DFT results

ilmenite-type zinc metagermanate, +2.4% biaxial strain parallel to (0001), zero out-of-plane strain
functional: HSE
calculated band gap Eg: 3.88 eV